Relaxed structures from a DFT study of Be on Ga's site at the As core of the perfect 60° dislocation in GaAs (F-43m)

They can include metastable forms and reference structures, such as a clean host or a free molecule. Learned potentials proposed many of the starting structures, and made any amorphous part.

The defect in the dipole's cell (As288BeGa287, charge +1), relaxed in r2SCAN:
576
Lattice="18.9511 -19.7375 -0.8986 22.6495 19.7375 0.508 0 0 16.0337" pbc="T T T"
As 24.818 -0.429 -0.211
As 23.01 -3.703 0.024
Ga 18.303 -2.875 -0.012
Ga 25.318 -2.865 0.027
Ga 23.177 -6.166 0.149
As 16.06 -3.742 0.06
As 20.651 -16.858 0.208
Ga 23.026 -16.023 0.21
As 23.189 -13.556 0.241
As 25.606 -10.27 0.244
Ga 20.925 -9.447 0.224
As 20.872 -6.987 0.165
As 27.957 -6.914 0.22
Ga 16.251 -6.186 0.209
As 30.337 -3.431 0.198
Ga 16.126 -16.043 0.263
As 16.281 -13.592 0.318
Ga 25.55 -12.76 0.27
Ga 18.579 -12.738 0.262
As 18.624 -10.282 0.262
Ga 14.058 -9.459 0.35
Ga 27.95 -9.431 0.29
As 13.987 -7.028 0.319
Ga 30.3 -5.986 0.284
Ga 11.679 -3.056 0.271
As 11.171 -0.679 0.407
As 11.781 -10.279 0.492
Ga 32.879 -2.736 0.498
Ga 9.477 -6.362 0.598
As 7.166 -7.046 0.712
As 9.491 -3.976 0.708
As 40.447 -0.439 0.659
As 33.506 -0.317 0.736
Ga 35.917 0.444 0.69
As 36.463 2.866 0.834
Ga 5.202 -2.861 0.853
Ga 34.444 7.05 0.95
Ga 1.224 0.441 1.04
Ga 32.139 3.972 1.005
As 5.747 -0.443 1.067
Ga 8.173 0.339 1.079
As 29.904 3.111 1.144
As 32.132 6.361 1.054
As 8.833 2.754 1.156
Ga 27.563 7.075 1.24
Ga 29.817 10.282 1.155
Ga 11.356 3.475 1.313
As 11.316 6.018 1.281
As 13.659 9.455 1.291
As 27.525 9.496 1.253
Ga 25.341 13.589 1.332
Ga 25.443 3.744 1.42
As 18.407 6.16 1.423
As 25.314 6.189 1.357
Ga 13.654 6.938 1.35
Ga 20.715 6.987 1.413
As 20.673 9.448 1.382
Ga 16.005 10.278 1.36
Ga 22.979 10.283 1.351
As 23.036 12.74 1.377
As 16.067 12.765 1.361
Ga 18.429 13.559 1.4
As 25.528 16.042 1.406
As 16.253 2.846 1.494
As 23.207 2.863 1.517
Ga 18.556 3.696 1.513
As 18.63 16.023 1.458
Ga 21.007 16.863 1.463
As 14.444 -0.527 1.622
Ga 16.676 0.398 1.699
Ga 23.604 0.423 1.745
As 21.341 -0.436 1.766
As 28.272 -0.354 1.786
As 19.497 -3.71 2.017
Ga 21.777 -2.877 1.991
As 26.601 -3.651 2.075
Ga 14.928 -2.932 2.07
Ga 28.948 -2.766 2.131
Ga 30.27 0.906 2.072
Ga 19.536 -16.019 2.217
Ga 22.035 -12.727 2.241
As 22.092 -10.263 2.23
Ga 24.42 -9.445 2.233
As 17.41 -7.005 2.213
As 24.387 -6.971 2.169
Ga 19.688 -6.166 2.155
Ga 26.713 -6.13 2.198
As 17.205 -16.889 2.252
As 19.71 -13.562 2.258
Ga 15.181 -12.731 2.325
As 15.196 -10.295 2.335
As 29.117 -10.315 2.313
Ga 17.478 -9.454 2.266
As 31.476 -6.883 2.319
As 12.747 -3.87 2.303
Ga 12.874 -6.281 2.366
Ga 10.638 -9.521 2.524
Ga 33.855 -6.12 2.46
As 34.017 -3.636 2.508
As 10.613 -7.122 2.577
Ga 36.455 -2.862 2.567
Ga 6.08 -6.21 2.742
As 36.976 -0.433 2.681
Ga 39.358 0.417 2.666
As 6.175 -3.775 2.841
Ga 8.478 -3.092 2.766
Ga 32.575 0.731 2.783
Ga 35.464 3.79 2.855
As 35.539 6.213 2.931
As 2.295 -0.416 3.043
As 33.174 3.086 2.976
As 9.079 -0.728 3.14
Ga 4.678 0.434 3.069
As 5.207 2.864 3.112
Ga 30.997 7.114 3.083
As 30.965 9.515 3.137
Ga 7.65 3.616 3.154
Ga 28.76 3.902 3.166
As 7.76 6.109 3.18
As 28.718 6.31 3.226
Ga 10.136 6.895 3.263
As 24.115 9.456 3.348
Ga 12.487 10.325 3.274
Ga 26.397 10.304 3.274
As 26.431 12.741 3.321
As 12.666 2.713 3.358
As 26.596 2.914 3.429
As 14.878 6.129 3.377
As 21.882 6.161 3.422
Ga 17.209 6.972 3.414
Ga 24.162 7.007 3.365
As 17.181 9.448 3.372
Ga 19.512 10.266 3.386
As 19.577 12.731 3.4
Ga 21.908 13.564 3.391
Ga 24.452 16.888 3.427
Ga 13.153 0.255 3.52
As 19.761 2.861 3.541
Ga 14.989 3.646 3.456
Ga 22.038 3.706 3.506
As 22.113 16.022 3.454
Ga 20.147 0.415 3.739
Ga 27.037 0.499 3.735
As 17.881 -0.443 3.752
As 24.814 -0.43 3.791
As 23.003 -3.704 4.025
Ga 18.331 -2.88 4.01
Ga 25.312 -2.866 4.031
As 16.093 -3.748 4.095
As 20.643 -16.857 4.213
Ga 23.017 -16.015 4.211
As 23.185 -13.551 4.245
As 25.604 -10.268 4.247
Ga 20.922 -9.448 4.228
As 20.868 -6.987 4.167
As 27.957 -6.915 4.226
Ga 16.266 -6.195 4.224
Ga 23.174 -6.167 4.154
As 30.337 -3.431 4.206
Ga 16.125 -16.04 4.266
As 16.277 -13.586 4.316
Ga 25.546 -12.757 4.269
Ga 18.577 -12.739 4.267
As 18.62 -10.282 4.265
Ga 27.95 -9.433 4.294
As 14.024 -7.097 4.341
Ga 30.299 -5.986 4.291
Ga 11.657 -3.071 4.346
Ga 14.077 -9.514 4.362
As 11.785 -10.297 4.503
Ga 32.881 -2.736 4.505
As 11.167 -0.698 4.452
Ga 9.476 -6.385 4.616
As 7.162 -7.057 4.722
As 9.475 -3.998 4.731
As 40.427 -0.439 4.662
As 33.508 -0.316 4.743
Ga 35.921 0.445 4.697
As 36.463 2.868 4.839
Ga 5.18 -2.862 4.872
Ga 1.191 0.445 5.038
Ga 32.139 3.965 5.013
Ga 34.444 7.036 4.959
As 5.725 -0.445 5.094
Ga 8.159 0.327 5.131
As 32.131 6.353 5.062
As 8.822 2.741 5.179
As 29.903 3.105 5.15
Ga 27.562 7.071 5.248
Ga 29.814 10.272 5.164
Ga 11.345 3.446 5.314
As 11.315 5.999 5.292
As 13.656 9.447 5.299
As 27.522 9.491 5.262
Ga 25.335 13.583 5.342
Ga 25.444 3.743 5.428
As 18.403 6.152 5.431
As 25.313 6.187 5.365
Ga 13.651 6.928 5.356
Ga 20.711 6.982 5.421
As 20.669 9.443 5.39
Ga 16.003 10.274 5.367
Ga 22.975 10.279 5.36
As 23.03 12.736 5.387
As 16.065 12.761 5.369
Ga 18.426 13.557 5.406
As 25.513 16.037 5.421
As 16.245 2.832 5.502
As 23.208 2.861 5.525
Ga 18.553 3.687 5.522
As 18.625 16.02 5.464
Ga 21.001 16.861 5.465
As 14.407 -0.543 5.678
Ga 16.659 0.383 5.717
As 21.36 -0.438 5.776
As 28.268 -0.357 5.792
Ga 23.617 0.423 5.755
As 19.513 -3.715 6.037
Ga 21.79 -2.88 6.004
As 26.599 -3.653 6.08
Ga 14.945 -2.944 6.099
Ga 28.946 -2.768 6.137
Ga 30.269 0.899 6.077
Ga 19.535 -16.02 6.226
Ga 22.033 -12.728 6.249
As 22.088 -10.263 6.237
Ga 24.417 -9.446 6.239
As 17.422 -7.015 6.226
As 24.384 -6.971 6.175
Ga 19.698 -6.171 6.166
Ga 26.711 -6.132 6.204
As 17.202 -16.884 6.26
As 19.707 -13.562 6.266
Ga 15.187 -12.75 6.338
As 29.116 -10.312 6.318
Ga 17.484 -9.464 6.276
As 31.476 -6.882 6.326
As 12.787 -3.954 6.296
As 15.208 -10.321 6.354
Ga 12.888 -6.359 6.365
Ga 10.638 -9.544 6.535
Ga 33.856 -6.119 6.468
As 34.018 -3.635 6.516
As 10.611 -7.146 6.591
Ga 36.457 -2.861 6.576
As 36.977 -0.431 6.692
Ga 39.36 0.42 6.68
Ga 6.077 -6.222 6.753
Ga 8.474 -3.128 6.792
Ga 32.574 0.728 6.791
As 6.165 -3.785 6.853
Ga 35.464 3.785 6.865
As 35.541 6.206 6.943
As 2.246 -0.413 7.04
Ga 4.6 0.455 7.048
As 33.172 3.083 6.986
As 5.191 2.874 7.113
Ga 30.995 7.103 7.091
As 30.962 9.503 7.145
As 9.035 -0.757 7.236
Ga 7.633 3.64 7.155
Ga 28.76 3.896 7.174
As 7.751 6.125 7.182
As 28.716 6.303 7.234
Ga 10.13 6.899 7.262
Ga 12.486 10.325 7.28
Ga 26.394 10.3 7.283
As 26.427 12.737 7.33
As 12.654 2.713 7.396
As 26.595 2.911 7.437
As 14.875 6.123 7.386
As 21.882 6.16 7.43
Ga 17.208 6.968 7.422
Ga 24.162 7.005 7.373
As 17.178 9.444 7.381
As 24.112 9.454 7.356
Ga 19.509 10.263 7.394
As 19.571 12.728 7.408
Ga 21.9 13.561 7.399
Ga 24.426 16.886 7.433
As 19.764 2.859 7.549
Ga 14.998 3.642 7.471
Ga 22.04 3.705 7.514
As 22.095 16.019 7.461
Ga 13.293 0.318 7.667
Ga 20.164 0.414 7.742
Ga 27.04 0.497 7.745
As 17.902 -0.447 7.751
As 24.818 -0.432 7.803
As 23.012 -3.706 8.038
Ga 18.338 -2.883 8.026
Ga 25.318 -2.868 8.041
As 16.101 -3.76 8.115
As 20.643 -16.856 8.225
Ga 23.016 -16.015 8.224
Ga 20.924 -9.45 8.24
As 20.872 -6.99 8.18
As 27.956 -6.914 8.233
Ga 16.273 -6.209 8.232
Ga 23.177 -6.169 8.165
As 30.336 -3.431 8.213
Ga 16.126 -16.042 8.28
As 16.278 -13.589 8.335
As 23.184 -13.55 8.255
Ga 25.544 -12.752 8.278
Ga 18.578 -12.741 8.279
As 18.622 -10.285 8.278
As 25.602 -10.265 8.256
Ga 27.948 -9.431 8.3
Ga 30.299 -5.986 8.298
Ga 14.083 -9.53 8.376
As 14.036 -7.118 8.357
Ga 11.72 -3.359 8.379
As 11.293 -0.955 8.377
As 11.787 -10.301 8.518
Ga 32.88 -2.736 8.514
Ga 9.47 -6.429 8.638
As 7.152 -7.077 8.731
As 40.432 -0.437 8.679
Ga 35.919 0.444 8.708
As 9.453 -4.044 8.751
As 33.507 -0.317 8.753
Ga 5.155 -2.862 8.87
As 36.463 2.866 8.85
Ga 32.138 3.964 9.023
Ga 34.445 7.032 8.971
As 5.63 -0.424 9.055
Ga 1.201 0.446 9.065
Ga 7.992 0.38 9.105
As 32.131 6.352 9.073
As 8.788 2.756 9.171
As 29.902 3.105 9.161
Ga 29.809 10.255 9.173
Ga 11.325 3.479 9.336
As 11.306 6.017 9.297
Ga 27.56 7.064 9.256
As 13.655 9.45 9.307
As 27.516 9.482 9.27
Ga 25.328 13.584 9.348
Ga 25.444 3.739 9.436
As 18.407 6.157 9.44
As 25.31 6.183 9.374
Ga 13.651 6.931 9.365
Ga 20.715 6.985 9.43
As 20.67 9.445 9.399
Ga 16.003 10.275 9.376
Ga 22.975 10.279 9.369
As 23.026 12.736 9.394
As 16.064 12.762 9.377
Ga 18.427 13.558 9.416
As 25.493 16.039 9.422
As 16.258 2.838 9.516
As 23.208 2.859 9.533
Ga 18.563 3.694 9.53
As 18.625 16.022 9.475
Ga 21.001 16.864 9.48
As 14.493 -0.527 9.72
Ga 16.731 0.398 9.726
As 21.36 -0.439 9.789
As 28.27 -0.356 9.803
Ga 23.617 0.422 9.765
As 19.52 -3.717 10.049
Ga 21.795 -2.881 10.014
As 26.602 -3.653 10.091
Ga 14.919 -2.978 10.103
Ga 28.948 -2.768 10.147
Ga 30.27 0.901 10.089
Ga 19.536 -16.02 10.239
As 22.09 -10.263 10.248
As 17.421 -7.016 10.242
As 24.386 -6.971 10.186
Ga 19.698 -6.173 10.178
Ga 26.713 -6.132 10.213
As 17.203 -16.886 10.273
As 19.708 -13.562 10.277
Ga 22.035 -12.728 10.261
As 29.115 -10.305 10.327
Ga 17.483 -9.464 10.288
Ga 24.418 -9.446 10.25
As 31.476 -6.88 10.334
Ga 15.185 -12.742 10.356
As 15.205 -10.311 10.381
Ga 12.918 -6.374 10.389
As 12.78 -3.989 10.431
Ga 10.638 -9.539 10.549
Ga 33.856 -6.118 10.477
As 34.018 -3.635 10.525
As 10.629 -7.144 10.61
Ga 36.457 -2.861 10.586
As 36.976 -0.432 10.702
Ga 39.358 0.419 10.693
Ga 6.058 -6.237 10.756
As 6.115 -3.805 10.849
Ga 8.403 -3.146 10.793
Ga 32.575 0.728 10.801
As 11.197 -1.048 10.939
Ga 35.465 3.785 10.876
As 33.173 3.083 10.996
As 35.541 6.206 10.955
As 8.824 -0.717 11.088
As 2.278 -0.413 11.065
Ga 4.651 0.451 11.102
As 5.197 2.878 11.129
Ga 30.995 7.106 11.102
Ga 7.632 3.647 11.167
Ga 28.76 3.899 11.184
As 7.751 6.131 11.193
As 28.717 6.306 11.243
As 30.964 9.506 11.155
Ga 10.127 6.91 11.276
Ga 12.487 10.329 11.289
Ga 26.39 10.294 11.292
As 26.413 12.729 11.336
As 12.65 2.777 11.403
As 26.595 2.913 11.447
As 14.88 6.138 11.393
As 21.882 6.16 11.439
Ga 17.213 6.976 11.431
Ga 24.162 7.004 11.383
As 17.182 9.45 11.389
As 24.11 9.451 11.366
Ga 19.513 10.267 11.403
As 19.574 12.732 11.417
Ga 21.905 13.564 11.41
Ga 15.01 3.659 11.482
Ga 22.043 3.706 11.523
As 22.103 16.023 11.473
Ga 24.438 16.89 11.452
Ga 13.149 0.364 11.569
As 19.768 2.862 11.559
As 17.908 -0.443 11.776
As 24.819 -0.431 11.813
Ga 20.168 0.417 11.759
Ga 27.04 0.498 11.755
As 23.012 -3.706 12.049
Ga 18.341 -2.883 12.032
As 16.106 -3.753 12.118
Ga 25.319 -2.867 12.052
As 20.646 -16.856 12.235
Ga 23.019 -16.015 12.239
As 20.872 -6.989 12.192
As 27.957 -6.912 12.244
Ga 16.264 -6.2 12.245
Ga 23.178 -6.169 12.175
As 30.337 -3.43 12.223
Be 11.621 -3.199 12.155
Ga 16.126 -16.041 12.291
As 16.279 -13.589 12.347
As 23.186 -13.551 12.267
Ga 25.545 -12.752 12.293
Ga 18.579 -12.74 12.29
As 18.623 -10.284 12.29
As 25.604 -10.265 12.267
Ga 20.925 -9.45 12.251
Ga 27.949 -9.429 12.312
Ga 30.3 -5.985 12.308
Ga 14.078 -9.506 12.407
As 14.024 -7.093 12.409
As 11.789 -10.297 12.528
Ga 32.881 -2.736 12.524
Ga 9.491 -6.299 12.619
As 7.185 -7.027 12.731
As 9.604 -3.898 12.689
As 40.436 -0.437 12.688
Ga 35.92 0.444 12.718
As 33.508 -0.317 12.763
Ga 5.184 -2.857 12.893
As 36.463 2.866 12.861
Ga 32.138 3.966 13.032
Ga 34.445 7.037 12.981
As 5.771 -0.431 13.082
Ga 1.205 0.444 13.075
As 32.132 6.354 13.082
Ga 8.203 0.4 13.164
As 8.833 2.798 13.181
As 29.902 3.108 13.17
Ga 29.828 10.297 13.18
As 11.313 6.044 13.31
Ga 27.568 7.082 13.265
As 13.659 9.459 13.315
As 27.534 9.505 13.278
Ga 11.357 3.52 13.37
Ga 25.448 3.747 13.445
As 18.408 6.16 13.449
As 25.318 6.193 13.383
Ga 13.66 6.944 13.377
Ga 20.716 6.987 13.438
As 20.672 9.448 13.408
Ga 16.007 10.281 13.385
Ga 22.977 10.283 13.378
As 23.032 12.74 13.404
As 16.067 12.766 13.386
Ga 18.429 13.56 13.425
Ga 25.336 13.589 13.361
As 25.514 16.045 13.439
As 16.254 2.854 13.522
As 23.212 2.865 13.543
Ga 18.563 3.696 13.538
As 18.628 16.023 13.484
Ga 21.004 16.864 13.49
As 14.378 -0.522 13.617
Ga 16.633 0.403 13.696
As 21.362 -0.436 13.8
As 28.269 -0.355 13.813
Ga 23.62 0.426 13.776
Ga 21.792 -2.878 14.024
As 12.624 -3.76 14.146
As 19.516 -3.713 14.058
As 26.602 -3.652 14.101
Ga 14.861 -2.957 14.065
Ga 30.268 0.903 14.098
Ga 19.537 -16.02 14.247
As 17.42 -7.01 14.25
As 24.387 -6.972 14.196
Ga 19.696 -6.17 14.187
Ga 26.714 -6.132 14.224
Ga 28.948 -2.767 14.156
As 17.205 -16.887 14.281
As 19.71 -13.562 14.287
Ga 22.037 -12.729 14.272
As 22.092 -10.264 14.258
As 29.117 -10.302 14.339
Ga 17.483 -9.457 14.297
Ga 24.42 -9.447 14.262
As 31.477 -6.879 14.344
Ga 15.185 -12.741 14.366
As 15.207 -10.31 14.393
Ga 12.843 -6.177 14.365
Ga 10.639 -9.503 14.543
Ga 33.857 -6.117 14.486
As 34.019 -3.634 14.534
As 10.611 -7.1 14.592
Ga 36.458 -2.861 14.596
Ga 8.518 -3.111 14.743
As 36.979 -0.432 14.711
Ga 39.363 0.418 14.701
Ga 6.086 -6.205 14.761
Ga 32.573 0.729 14.809
As 6.203 -3.772 14.853
Ga 35.464 3.787 14.884
As 33.173 3.084 15.005
As 35.541 6.208 14.963
As 9.097 -0.739 15.124
As 2.302 -0.414 15.062
Ga 4.687 0.438 15.092
As 5.21 2.871 15.135
Ga 30.999 7.12 15.107
Ga 7.647 3.641 15.19
Ga 28.762 3.906 15.192
As 7.758 6.128 15.205
As 30.969 9.523 15.161
As 28.721 6.314 15.251
Ga 10.132 6.914 15.294
Ga 12.488 10.33 15.3
Ga 26.4 10.308 15.298
As 26.436 12.745 15.344
As 12.674 2.736 15.391
As 14.883 6.14 15.404
As 21.884 6.163 15.447
Ga 17.213 6.979 15.44
Ga 24.164 7.009 15.39
As 17.183 9.453 15.398
As 24.118 9.459 15.373
Ga 19.514 10.269 15.412
As 19.577 12.733 15.426
Ga 21.907 13.566 15.418
Ga 13.163 0.274 15.546
As 26.597 2.917 15.456
Ga 14.997 3.661 15.486
Ga 22.039 3.707 15.531
As 22.108 16.024 15.482
Ga 24.444 16.891 15.459
As 19.763 2.863 15.566
As 17.863 -0.437 15.752
Ga 20.135 0.414 15.751
Ga 27.04 0.501 15.765
